Calculations on purple plague (AuAl2) with PBEsol (remark: without LO-TO splitting) yield a highest Γ-point phonon frequency of 264 cm^-1.
Calculations on hexagonal GeHfO4 (space group P63mc, No. 186) with r2SCAN+D3(BJ) (remark: without LO-TO splitting) yield a highest Γ-point phonon frequency of 1038 cm^-1.
Calculations on a nanosheet of GaSbSe3 with PET-OMat-S+D3(BJ) (machine-learned potential) (remark: without LO-TO splitting) yield a highest Γ-point phonon frequency of 230 cm^-1.
With SevenNet-0 (machine-learned potential), we obtain for B2 IrTi (remark: without LO-TO splitting) a highest Γ-point phonon frequency of 140 cm^-1.